Simulation summary

r2SCAN+rVV10 gives the reaction Ti-O + NH3 → Ti-NH2 + H-O of one molecule with one Ti-O bond in amorphous TiO2 network (at one 1.79 Å bond picked for a low product, with the attacked Ti bonded to 5 O, and the leaving O to 2 Ti at an angle of 138° to the bond, before the molecule comes) (remark: a learned potential made the glass) a Bader charge on the attacked Ti atom of 2.27 e and a Bader charge on the leaving O atom of -1.07 e.
DFT (r2SCAN) gives the recoil ejection of O from the surface of rearranged form of bare monoclinic HfO2(001) (T = 0 K, cell area A = 1.06 nm², outward recoil ⊥ surface, outermost O bound to 2 substrate Hf atoms) (remark: not checked against measurements) a ΔE for removal of neutral O to infinity (all atoms frozen) of 9.71 eV.
binary-encounter-Bethe (BEB) theory on Hartree-Fock orbitals with an ωB97M-V threshold gives gaseous IrO2I2 (name: diiododioxoiridium) (remark: not checked against measurements; its ionization threshold is unsure; Hartree-Fock's electronic state may differ from DFT's) a peak total electron-impact ionisation cross-section of 15.9 Å² and an electron kinetic energy at the ionisation cross-section peak (E_peak) of 69 eV.
DFT (r2SCAN) gives an In atom (neighbours O at 2.07, 2.08, 2.13, 2.17 and 2.23 Å; nearest metal In at 3.24 Å; 4.49 Å from the defect) at an O vacancy (charge +1; the missing O was bonded to 2 In and 1 Ga; nearest metals Ga at 1.8 Å, In at 2.3 Å, In at 2.4 Å, Ga at 3.2 Å and In at 3.4 Å) in low-density a-InGaZnO4 (ρ = 5.24 g/cm³) (remark: not checked against measurements; a learned potential made the glass; this method's Ga and In couplings were 30 to 70% too small in two measured radicals; the isotropic part lacks core polarization; this form is never the stable one in HSE06) an A_iso(¹¹⁵In) of 84.2 MHz, a principal value of A(¹¹⁵In) with the smallest magnitude of 82.6 MHz, a middle eigenvalue of the In-115 hyperfine matrix (ordered by magnitude) of 82.8 MHz and a ¹¹⁵In A-tensor principal value (largest by absolute value) of 87.2 MHz.
rev-vdW-DF2 predicts that the AlI2 + CuI → AlI3 + Cu reaction with all species adsorbed on Al-terminated θ-CuAl2(001) (remark: the saddle is only one stage's, and another may be higher; DFT didn't follow the whole path) has a stretched Cu-I bond length in the TS geometry (bond breaking) of 3.63 Å, an Al-I bond length in the transition state (forming bond) of 2.58 Å, a modulus of the imaginary harmonic frequency of the transition structure on a rigid slab of 18 cm⁻¹, a net adsorbate charge at the transition state from Bader analysis of -1.87 e and a zero-point energy correction to the forward activation energy of -0.01 eV.
HSE06 on r2SCAN+rVV10 geometries predicts that a free-standing (001) film of 6 cation layers cut from tetragonal (P42/nmc) ZrO2 (indexed on a 3.6 × 3.6 × 5.2 Å cell, with 2 HCl taken up on each face per 26 Å² cell) (remark: not checked against measurements; sensitive to the arrangement of H; the k-mesh can miss a band edge) has an ionisation potential averaged over the two faces of 8.74 eV, an EA (average of both surfaces) of 4.19 eV and a computed E_gap (counting any surface states) of 4.55 eV.
r2SCAN+rVV10 predicts that the etch step (*Si)2(*SiH)Ge(OH) + H2O(g) + H2O(g) → (*Si)(*SiH)Ge(OH)2 + *SiH + H2O(g) (H2O breaking the Ge-Si back bond, with a second H2O as the proton's relay) on dimerized Si0.5Ge0.5(100)-(2×1) with all dimer atoms singly capped by hydrogen (at the Ge atom initially bonded to one O (1.81 Å) and three Si (2.40, 2.41, 2.46 Å), 2.41 Å bond cleaved, 1.22 nm² surface cell) (remark: one random arrangement of the alloy) has a ZPE(TS) − ZPE(adsorbed reactant) of -0.17 eV, a zero-point energy correction to the TS energy with respect to the isolated reactants of 0.03 eV, a ZPE correction to the coadsorption energy of both molecules before reaction of 0.20 eV and a vibrational zero-point energy of the separated products relative to that of the separated reactants of 0.00 eV.
PBE0-D3(BJ)/SMD//B3LYP-D4 predicts that the wet-etch step in which H3PO4 in water breaks the Si-O bond of the SiO2 cluster model Si(OH)3-OSi(OH)3 (3 extra explicit H2O, [etchant] = 1 M, associative pathway) (remark: this method missed its lab check; in ωB97M-V/SMD it lies below a neighboring minimum, so is no barrier from that side) has a free energy of the Si–O bond-forming transition state TS1 relative to the isolated reactants at 25 °C of 55.1 kJ mol⁻¹, a Gibbs free energy of the second transition state (H transfer) relative to the separated reactants at 25 °C of 62.0 kJ mol⁻¹ and a Gibbs free energy change from the isolated reactants to transition state 3 (silicon–oxygen bond scission) at 25 °C of 69.6 kJ mol⁻¹.
TASK gives N vacancy close to the Al0.25Ga0.75N(0001)/Al2O3 interface (4.0 Å into Al0.25Ga0.75N from interface 1, Ga face (0001) of Al0.25Ga0.75N against Al2O3, site bonded to 2 Al + 2 Ga) (remark: one site in one model; the same calculation in HSE06 missed its lab check) an effective U for charge state +2 of -0.13 eV, an effective U for charge state +1 of 2.99 eV and an effective U for charge state 0 of 0.26 eV.
B3LYP-D4/C-PCM with no outer waters gives [Mn(C2H4O7P2)(H2O)4]²⁻ dissolved in water (octahedral, sextet, ligand bound by 2 phosphoryl O, protonated at alcohol O; ligand, in any protonation state: 1-hydroxyethane-1,1-diphosphonate) a shortest bond length from Mn to the ligand's phosphoryl O of 2.120 Å, a longest bond length from Mn to the ligand's phosphoryl O of 2.126 Å, a min. Mn–water bond length of 2.251 Å and a longest Mn–water bond distance of 2.276 Å.
harmonic transition-state theory on RPBE//rev-vdW-DF2 gives side-chain bond scission in cyclo[C(C(CH)(CH3))CHCHC(CH3)CHCH]* to form cyclo[C(C(C)(CH3))CHCHC(CH3)CHCH]* and H* on Ru(0001) a log10 of the rate constant of the forward reaction in s⁻¹ at 200 °C of 10.2, a log10 of the rate constant of the forward reaction in s⁻¹ at 300 °C of 10.8, a log10 of the rate constant of the forward reaction in s⁻¹ at 400 °C of 11.1 and a common logarithm of the rate constant of the back reaction in s⁻¹ per site, at 300 °C and unit coverages of 7.9.
DFT (r2SCAN) predicts that a Ga atom (neighbours O at 1.82, 1.85 and 1.88 Å; H at 1.59 Å; nearest metal Ga at 2.93 Å; 1.59 Å from the defect) at an O vacancy holding one H (charge +1; as H on metal; the missing O was bonded to 1 In, 1 Ga and 2 Zn; nearest metals Ga at 1.7 Å, In at 2.2 Å, Zn at 2.9 Å, Zn at 3.0 Å and Zn at 3.0 Å) in a-InGaZnO (In:Ga:Zn = 3:1:2) (remark: such values missed their lab check; a learned potential made the glass; includes a lasting rearrangement of the glass) has a ⁷¹Ga quadrupole coupling constant (C_Q) of 13.9 MHz and an EFG asymmetry parameter η of 0.39.
rev-vdW-DF2 on r2SCAN+rVV10 geometries gives the reaction Si-CH3 + HF → Si-F + CH4 of one molecule with one Si-CH3 bond in organosilicate glass (SiCOH) with two methyl groups to three Si (modelled as Si27C18O45H54) (at one 1.83 Å bond picked for a low transition state, with the attacked Si bonded to 3 O and 1 C, and the leaving C to 3 H and 1 Si at angles of 110°, 111° and 113° to the bond) (remark: not checked against measurements; the glass is a bond-switching model) an initial-state energy (molecule next to the bond) referenced to the free gas and the bare glass of -0.38 eV.
scalar-relativistic MP2 predicts that a pair of neutral As and La atoms in vacuum (lowest state found, referenced to the free atoms) (remark: not checked against measurements) has a pair interaction energy at an interatomic distance of 0.4 Å of 5057.0 eV, a pair interaction energy at an interatomic distance of 0.45 Å of 3560.4 eV, a pair interaction energy at an interatomic distance of 0.5 Å of 2597.0 eV, a pair interaction energy at an interatomic distance of 0.6 Å of 1481.4 eV, a pair interaction energy at an interatomic distance of 0.7 Å of 888.3 eV and a pair interaction energy at an interatomic distance of 0.8 Å of 534.5 eV.
DFT (PBEsol) gives Rh/Rh(111), single adatom at an A-type step an adsorption energy difference between the foot of the step and the terrace (step minus terrace, negative if the step is favored) of -1.303 eV.
ωB97M-V//ωB97X-D3(BJ) gives the gas-phase dissociation AlCl(NEtMe) → Al(NEtMe) + Cl (remark: not checked against measurements) a BDE at 0 K of 3.19 eV.
HSE06 on r2SCAN geometries gives an O atom (bonded to 3 In and 1 Zn at 2.13 to 2.28 Å) in amorphous In-Ga-Zn oxide (In:Ga:Zn = 10:1:1) (defect-free, quenched sample 2) (remark: such values missed their lab check; a learned potential made the glass) a C_Q (e²qQ/h) of ¹⁷O of 4.65 MHz.
B2GP-PLYP-D3(BJ)//ωB97X-D3(BJ) predicts that SnHBr3 → SnBr3 + H (gas phase) (remark: not checked against measurements) has a BDE at 0 K of 2.70 eV.
DFT (r2SCAN) predicts that amorphous Mo2C (without spin) (remark: a learned potential made the glass) has an average atomic charge of C (Bader partitioning) of -1.48 e and an average atomic charge of Mo (Bader partitioning) of 0.74 e.
LAK on r2SCAN geometries gives a Zn atom (bonded to 4 O; 3.42 Å from the defect) at an O vacancy holding one H (charge +1; as H on metal; the missing O was bonded to 1 In, 1 Ga and 1 Zn; nearest metals Ga at 1.7 Å, Zn at 1.9 Å, In at 2.9 Å, Zn at 3.5 Å and Ga at 3.5 Å) in a-InGaZnO (In:Ga:Zn = 1:2:1) (remark: such values missed their lab check; a learned potential made the glass; includes a lasting rearrangement of the glass) a ⁶⁷Zn quadrupolar coupling constant C_Q of 19.1 MHz.
r2SCAN+rVV10 gives a free-standing (010) film of 6 cation layers cut from polar orthorhombic (Pca21) Hf0.5Zr0.5O2 (polar axis c, Hf and Zr in alternate planes, with 2 × (O replaced by NH) on each face per 27 Å² cell) (remark: not checked against measurements) a distance between cation planes 1 and 2, counting inward from the surface (average of top and bottom faces) of 2.184 Å, a distance between cation planes 2 and 3, counting inward from the surface (average of top and bottom faces) of 2.693 Å and a distance between cation planes 3 and 4, counting inward from the surface (average of top and bottom faces) of 2.326 Å.
PBE0-D3(BJ)//ωB97X-D3(BJ) gives the formation of the SbH(NH2)⁺/H⁻ ion pair in electron collisions with free SbH2(NH2) molecules (remark: not checked against measurements) a thermochemical threshold Eth(0 K) of 9.30 eV.
DFT (PBEsol) predicts that perovskite-type SrTiO3 incorporating 1 In on the Ti sublattice and 1 H in the interstices per 4 formula units (lowest-energy configuration found, zero stress, space group P1, pseudocubic axes with a ≤ b ≤ c) (remark: not checked against measurements) has a lattice parameter a of 3.865 Å, a cell length b of 3.938 Å, a c-axis length of 4.098 Å, a V/Z of 62.37 Å3, a mean angle subtended at a shared anion by adjacent octahedral cations of 165.3 ° and a greatest deviation of any interaxial angle from 90° of 0.3 °.
transition-state theory on r2SCAN+rVV10 gives the reaction O-H* + WCl5 → O-WCl4* + HCl at a full inhibitor layer of acetic acid (bound by AcOH + OH* → C2H3O2* + H2O; 3.4 per nm²), less one molecule per cell, on a-SiO2 with an OH site density of 4.1 sites/nm² (at a gas pressure of 10 Pa, in a 1.45 nm² simulation cell) (remark: not checked against measurements; an unconfirmed saddle; one patch of a glass that a learned potential made; the slab has a lower form; with estimated vibrations) an Arrhenius activation energy referenced to the adsorbed state at 400 °C of 1.39 eV, a log10(ν / s⁻¹) of the reaction out of the adsorbed state at 400 °C of 13.2, a log10 of the surface reaction rate constant relative to the adsorbed state, k in s⁻¹, T = 400 °C of 2.8 and a log10 of the reactive sticking probability at 400 °C of -5.5.